{"formula": "Fe₆Co₆PtNi", "sg": "P4mm", "xc": "EAM (force field)", "shear modulus (Hill average) [GPa]": 67.63, "Young's modulus (Hill average) [GPa]": 181.3, "elastic constant C11 [GPa]": 225.0, "elastic constant C12 [GPa]": 176.1, "elastic constant C13 [GPa]": 169.7, "elastic constant C33 [GPa]": 221.1}
{"formula": "PtNi₃Si₄", "sg": "R3", "xc": "MACE-MPA-0 (machine-learned potential)", "formation energy [eV per atom]": -0.4}
{"formula": "FeTaO₂S₂", "sg": "P2/m", "case": "on the lattice of FeTaO2Se2", "xc": "LAK", "density of states within about 0.4 eV of the Fermi level [states/eV per atom]": 0.230, "largest spin moment on one atom [μB]": 3.639}
{"formula": "TiNbCo₆", "sg": "P4/mmm", "xc": "LDA", "remark": "doubtful: it includes the strain energy of another functional's geometry", "formation energy [eV per atom]": -0.3}